Task: estimate the r2SCAN+rVV10 and r2SCAN result for Sb2TeS2 (R3m).
Answer: effective LO phonon energy ħω_LO 22 meV

Q: What does r2SCAN give for C4H12AgNS5 (No. 9)?
A: The powder SHG coefficient is 8.12 pm/V, the maximum second-order NLO coefficient d for co-polarized fundamental and SH waves is 18.6 pm/V and the nonlinear optical Miller delta δ_M is 0.524 pm/V.

Task: estimate the r2SCAN result for ZrOSe (No. 198) (at a temperature of 300 K).
Answer: lattice thermal conductivity 8.1 W/m·K, isotopically pure κ_ph 8.4 W/m·K, lattice thermal conductivity of a polycrystal with 100 nm grains 5.0 W/m·K, lattice thermal diffusivity (D_lat) 3.8 mm²/s, volumetric heat capacity at constant volume 2.15 MJ/(m³ K) and specific-heat-weighted anharmonic phonon linewidth in percent of frequency 0.65

Task: estimate the r2SCAN result for ZrTiO4 (P1) (remark: signs depend on the cell's orientation).
Answer: d16 (SHG) 0.57 pm/V, d31 (SHG) 0.48 pm/V, d12 (SHG) -0.43 pm/V and d14 (SHG) -0.05 pm/V

Task: estimate the r2SCAN result for In2Ga3P3S3 (No. 25) (at a temperature of 300 K).
Answer: lattice thermal conductivity along the a axis within a single 100 nm grain 8.3 W/m·K, phonon thermal conductivity in the b direction inside one 100 nm grain 2.0 W/m·K and lattice thermal conductivity κ_L of an individual 100 nm crystallite along the c axis 3.3 W/m·K

Task: estimate the r2SCAN result for Cu8GeS6 (No. 31).
Answer: large-polaron binding energy for holes 21 meV and binding energy E_b of the Frohlich electron polaron 10 meV

Q: What does r2SCAN give for ZrCo2Si2 (No. 139)?
A: The average self-force constant of Zr is 133 N/m, the average self-force constant of Co is 252 N/m and the average self-force constant of Si is 250 N/m.

Q: What does HSE06 with spin–orbit coupling give for holes in InGa7Sb8 (F-43m)?
A: The largest ratio of power factor to scattering time at 600 K with a thermopower of at least 100 μV/K in magnitude is 13 ×10¹⁰ W/(m K² s) and the largest ratio of power factor to scattering time at 900 K with a thermopower of at least 100 μV/K in magnitude is 28 ×10¹⁰ W/(m K² s).

Task: estimate the r2SCAN result for KSmP2S6 (P21) (at 300 K).
Answer: lattice thermal conductivity along the a axis within a single 100 nm grain 0.98 W/m·K, phonon thermal conductivity in the b direction inside one 100 nm grain 0.98 W/m·K and lattice thermal conductivity κ_L of an individual 100 nm crystallite along the c axis 0.42 W/m·K

Q: What does r2SCAN give for 4H-zinc monosulfide?
A: The vibrational frequency with the highest IR intensity is 274 1/cm, the intensity of the strongest infrared line is 347 km/mol, the total IR intensity is 532 km/mol and the highest infrared-active longitudinal optical mode frequency is 343 1/cm.
As measured, ZnS (β, F-43m) has a zone-centre LO phonon of 352 cm⁻¹.

Task: estimate the r2SCAN+U and HSE06 result for MnTiSb2O8 (Cmmm).
Answer: high-frequency relative permittivity 4.59, ε_ion 14.4, refraction index 2.14, n_max − n_min 0.169, reflectance in the transparent region below the gap 0.132 and α_e 17.9 Å³ per formula unit

Q: What does r2SCAN give for BiTiTaO6 (P-31c)?
A: The vibrational frequency with the highest IR intensity is 229 1/cm, the intensity of the strongest infrared line is 5376 km/mol, the total IR intensity is 15632 km/mol and the highest infrared-active longitudinal optical mode frequency is 709 1/cm.